reaction 2 Ni(iPr-amd)2(g) + SiCl4(g) + 8 H2(g) → Ni2Si(s) + 4 CH3CH(CH3)NCHCH3(g) + 4 CH3CHCH2(g) + 4 HCl(g) + 4 NH3(g), iPr-amd: N,N'-diisopropylacetamidinate
functional: rev-vdW-DF2
remark: this method missed its lab check, putting depositions too far uphill
electronic reaction energy: 0.76 eV
reaction free energy with each gas at 1 bar (200 °C): -4.22 eV
reaction free energy with each gas at 1 bar (300 °C): -5.36 eV
reaction free energy with each gas at 1 bar (400 °C): -6.45 eV

Si(100)-(2×1), with one H on each dimer atom, band of the torsion of CH3 bonded to C (mixed with the skeletal bend at N bonded to two C and Hf; 2 modes per cell) at the reacting site after the step Si-H* + Hf(NEt2)4 → Si-Hf(NEt2)3* + HNEt2, 1.2 nm² cell
functional: rev-vdW-DF2
remark: the product may have lower forms; less sure, as it couples to atoms that were held
harmonic wavenumber (intensity-weighted mean): 304 cm-1

rock salt AlN with Zn on 12.5% of the cation sites and Ge on 12.5% of the cation sites, stress-free, one quasi-random Al36Zn6Ge6N48 cell
functional: r²SCAN+rVV10
effective coordination number of N: 5.9
mean bond length of N: 2.037 Å

Si_Zn-doped MgZnO2 (Pmc2_1, 3.12% of Zn sites, 6.6×10^20 cm^-3), ordered alloy phase, periodic dopants in the neutral charge state, undoped r2SCAN lattice vectors, spin-orbit effects omitted
functional: LAK on r²SCAN geometries
remark: the same calculation in HSE06 missed its lab check
optical effective mass along a (undoped host with as many electrons in rigid bands): 0.496 m_e
optical effective mass along b (undoped host with as many electrons in rigid bands): 0.514 m_e
optical effective mass along c (undoped host with as many electrons in rigid bands): 0.505 m_e

(101) surface of α-cristobalite SiO2 with 4.9 Q³ silanols/nm², band of the bend of OH bonded to Si (one mode per cell) at the reacting site after the step O-H* + Hf(NEt2)4 → O-Hf(NEt2)3* + HNEt2, cell covering 1.6 square nanometres
functional: PBEsol
remark: not checked against measurements; the product may have lower forms; rough, from few k-points
infrared intensity (per cell, summed over both in-plane directions): 23 km/mol

amorphous In-Ga-O with In:Ga = 2:1, In atom (bonded to 6 O; 3.44 Å from the defect) at an O vacancy holding one H (charge +1; as H on metal; the missing O was bonded to 4 In; nearest metals In at 2.0 Å, In at 2.2 Å, In at 2.3 Å, In at 2.6 Å and In at 3.6 Å)
functional: LAK on r²SCAN geometries
remark: such values missed their lab check, which had only other elements; a learned potential made the glass
quadrupole coupling C_Q of ¹¹⁵In: -184 MHz

gaseous WO(NMe2)2, name: bis(dimethylamido)oxotungsten
functional: binary-encounter-Bethe (BEB) theory on G0W0 levels//ωB97X-D3(BJ)
remark: not checked against measurements
total electron-impact ionization cross section at 50 eV: 23.6 Å²
total electron-impact ionization cross section at 70 eV: 24.8 Å²
total electron-impact ionization cross section at 100 eV: 24.1 Å²
total electron-impact ionization cross section at 200 eV: 19.1 Å²
total electron-impact ionization cross section at 500 eV: 11.3 Å²
total electron-impact ionization cross section at 1000 eV: 6.83 Å²

gas-phase protolysis Pt(CH3)2CpCl + HCl → Pt(CH3)CpCl2 + CH4
functional: ωB97X-D3(BJ)
transition-state entropy at 298 K and 1 bar (relative to the separated reactants, singlet path, step 1 of 2): -145.6 J/(mol K)
zero-point contribution to the transition-state enthalpy (relative to the separated reactants, singlet path, step 1 of 2): 1.8 kJ/mol

interstitial H near the HfO2/Ge(001) interface, 3.9 Å on the Ge side of interface 1, the top Ge(001) face under HfO2, coordinated by 1 Ge at charge +1 and by 1 Ge at charge -1
functional: HISS
remark: one site in one model; shallow levels aren't counted; includes a wider rearrangement of the stack; its depth differs with its charge
stable charge across the gap of Ge: 1 e

C-doped GaP (F-43m, 3.9×10²⁰ cm⁻³, 1.56% of Ga sites substituted), periodically doped with neutral impurities, r2SCAN cell parameters from before doping, excluding SOC
functional: LAK on r²SCAN geometries
remark: not checked against measurements
theoretical mean energy of the majority-spin impurity band in the gap (above the valence band edge): 1.64 eV
theoretical bottom of the majority-spin impurity band in the gap (above the valence band edge): 1.30 eV
theoretical top of the majority-spin impurity band in the gap (above the valence band edge): 1.74 eV
filling of the majority-spin impurity band in the gap: 57 %
share on C of the majority-spin impurity band in the gap: 19 %
share on C's neighbors of the majority-spin impurity band in the gap: 34 %

molybdenite (MoS2) (space group #194), chlorine-hydrogen pair (Cl(S)–H(i)), 2H polytype, at the measured lattice, charge -1, Cs symmetry, atom: the defect's H, with 2 Mo and 1 Cl as neighbours
functional: r2SCAN
on-site force constant (stiffest axis, with all other atoms held): 6.57 eV/Å²
on-site force constant (middle axis, with all other atoms held): 5.28 eV/Å²
on-site force constant (softest axis, with all other atoms held): 2.36 eV/Å²
harmonic zero-point energy with H less that with D: 60 meV

Nb2N (space group #162), magnesium diffusion by exchange with a vacancy, at a Nb lattice site with a paired Nb vacancy, rich limits bounded by the pure elements or by spontaneously forming vacancies, no competing compounds included
functional: PBEsol on r²SCAN geometries
remark: the same calculation in r2SCAN missed its lab check; diffusion in real samples may be far faster
activation energy of diffusion with equilibrium vacancies (Nb-rich): 6.43 eV
activation energy of diffusion with equilibrium vacancies (N-rich): 4.82 eV

a single Ru adatom on two layers of pseudomorphic Ti on Ta(110)
functional: transition-state theory on PBEsol
remark: not checked against measurements; the added element's arrangement is assumed; the prefactor is assumed, and may be tenfold off
rate per path of exchange with a surface atom (25 °C): 0.0064 s⁻¹
rate per path of exchange with a surface atom (100 °C): 5.8 s⁻¹
rate per path of exchange with a surface atom (250 °C): 14000 s⁻¹
rate per path of exchange with a surface atom (400 °C): 1e+06 s⁻¹

cassiterite (SnO2), tin-site nickel (Ni(Sn)), total spin moment of 3 μB in the -1 charge state and 2 μB in the -2 charge state
functional: HISS
remark: the spin is unsure
mass-weighted displacement ΔQ between the charge states (-1/-2): 1.11 amu^½ Å
largest displacement of an atom between the charge states (-1/-2): 0.09 Å

the reaction Mo(C6H6)2(g) + 4 SiHCl3(g) → MoSi2(s) + 2 C6H6(g) + 2 SiCl4(g) + 4 HCl(g)
functional: r²SCAN+rVV10//rev-vdW-DF2
remark: this method missed its lab check, putting depositions too far uphill
electronic reaction energy: 0.20 eV

Ge(100)-p(2×2) + 9.4 I/nm², adsorbed on the bare buckled-dimer surface, reaction HI(g) → I(surface) + 1/2 H2(g), simulation cell with a 1.28 nm² cross-section parallel to the surface
functional: RPBE//r²SCAN+rVV10
remark: r2SCAN+rVV10 missed its lab check on metals; a rebuilt layer, which a real surface needn't reach
mean reaction energy (from zero up to this coverage): -0.61 eV